First-principles data

- monoclinic Mn(NH3)2I2 (C2/m): r2SCAN + spin-orbit coupling m_L(Mn) with the spin axis along [1 0 0.10] 0.025 μ_B, μ_orb of Mn (spins ∥ b) 0.011 μ_B
- La2Mn2Ni15 (R-3m): r2SCAN + spin-orbit coupling La orbital magnetic moment (spin quantization axis along c) -0.011 μ_B, Mn orbital magnetic moment (spin quantization axis along c) 0.017 μ_B, m_orb(La) for M ∥ a -0.008 μ_B, m_orb(Mn) for M ∥ a 0.012 μ_B
- monoclinic Na2Cr2TiS6 (C2/m): r2SCAN + spin-orbit coupling m_L(Cr) with the spin axis along [1 0 0.27] -0.016 μ_B, m_L(Cr) with the spin axis along [−0.03 0 1] -0.015 μ_B
- Cr2CoPt9 (P4/mmm): r2SCAN + spin-orbit coupling Co orbital magnetic moment (spin quantization axis along c) 0.073 μ_B, m_orb(Cr) for M ∥ a 0.086 μ_B, m_orb(Co) for M ∥ a 0.065 μ_B